Calculated properties

compound & case & theory & remark & result \\
\hline
Ta-site V in amorphous Ta$_{39}$Al$_{14}$N$_{47}$ & mean over sites & PBEsol on r²SCAN geometries & not checked against measurements; a learned potential made the glass; sites were chosen for an easy hop of the host's atom & binding energy to a neighbouring Ta vacancy (positive if they attract) -0.33 eV; barrier to hop into a neighbouring Ta vacancy 0.98 eV; activation energy of the vacancy hop relative to Ta's own (barrier difference less binding) -0.20 eV \\
bimolecular gas-phase exchange WH$_3$(O)F + AlH$_3$ → WH$_4$(O) + AlH$_2$F & - & r²SCAN-D4//ωB97X-D3(BJ) & not checked against measurements & reaction enthalpy at 298 K 15.3 kJ/mol \\
H_O (one H on an O site) in amorphous In-Ga-Mg oxide with In:Ga:Mg = 1:1:1 & mean over sites & HISS & a learned potential made the glass; not checked against measurements & lowest single-hop barrier (charge +1, from H on metal to a hydroxyl) 1.31 eV; lowest single-hop barrier (charge +1, H moves among the metals) 1.83 eV \\
α-cristobalite SiO2(101) with 2.4 OSiMe3 and 2.4 OH per nm² & C atom (in a molecule with no bond to the surface; bonded to 4 C; one of 2 alike) of intact adsorbed 2,2,6,6-tetramethyl-3,5-heptanedione (enol), coverage 0.61 per nm² & r²SCAN ΔSCF on r²SCAN+rVV10 geometries & not checked against measurements; one of several forms of this termination & core-level C 1s binding-energy shift (relative to C bonded to 4 C in gaseous Hthd, a mean over 2 such atoms) -0.36 eV; initial-state part of the C 1s shift (relative to C bonded to 4 C in gaseous Hthd, a mean over 2 such atoms) 0.35 eV; final-state (screening) part of the C 1s shift (relative to C bonded to 4 C in gaseous Hthd, a mean over 2 such atoms) -0.71 eV \\
gaseous SiMe3(NCO) & name: (isocyanato)trimethylsilane & binary-encounter-Bethe (BEB) theory on G0W0 levels//ωB97X-D3(BJ) & not checked against measurements & electron-impact ionization rate coefficient (Maxwellian electrons, kT = 2 eV) 2.4e-16 m³/s; electron-impact ionization rate coefficient (Maxwellian electrons, kT = 3 eV) 2.4e-15 m³/s; electron-impact ionization rate coefficient (Maxwellian electrons, kT = 5 eV) 1.9e-14 m³/s; electron-impact ionization rate coefficient (Maxwellian electrons, kT = 10 eV) 1.1e-13 m³/s \\
baddeleyite-type HfO$_2$ & complex formed by a Ca substitutional on Hf and a W substitutional on Hf (CaHf–WHf), charge +1, spin 1/2, about C1 symmetry, nucleus: O with 3 Hf at 2.04 to 2.16 Å, 2.61 Å from the atom with the most spin & HSE06 & this charge is never the stable one & isotropic ¹⁷O hyperfine coupling a -16.0 MHz; axial ¹⁷O hyperfine coupling b (A∥ = a + 2b) -15.6 MHz; quadrupole coupling eQVzz/h of ¹⁷O -1.59 MHz; field-gradient asymmetry η 0.51; net spin on the atom (in its Voronoi cell) 0.090 electrons; net s spin on the atom (in its PAW sphere) 0.003 electrons \\
Ir(111)-(2×2) with 0.25 ML of O in fcc sites & surface O atom (bonded to Ir, and to Mo of the adsorbate; 0.9 Å above the adsorbate-free surface's top heavy atom) beside reacted MoOCl4 (split into Cl3MoO (on Ir and O) and Cl (on Ir)), coverage 0.98 per nm² & PBEsol ΔSCF on r²SCAN+rVV10 geometries & its lab check passed, but had no case like this; other products may be lower & core-level O 1s binding energy (from the Fermi level, calibrated to one measured line) 530.53 eV \\
amorphous In-Ga-Zn-O (In:Ga:Zn = 1:1:4) & metal with a share of the trapped electrons at interstitial H (charge -1; with two electrons trapped on metals) & r²SCAN & such values missed their lab check, which had only other elements; a learned potential made the glass; some sites may ionize in a larger cell; some sites aren't minima in HSE06; some sites include a lasting rearrangement of the glass; most sites are probably less stable than at charge +1 & size of the quadrupole coupling C_Q of ¹¹⁵In (mean over the 3 sites where it's bonded to 5 O) 268 MHz \\